Simulation summary

At the LDA level, SO2 in Aea2 (at 2 GPa) shows an electron effective mass of 1.44 m_e.

At the rVV10 level, carbon dioxide in #136 (pressure: 2 GPa) shows an electron effective mass of 0.76 m_e.

According to GGA-PBEsol, La4PtO8 in #65 (pressure: 6 GPa) has an electron effective mass of 0.56 m_e.

According to r²SCAN, Li6PSe5Cl in F-43m has an electron effective mass of 0.33 m_e.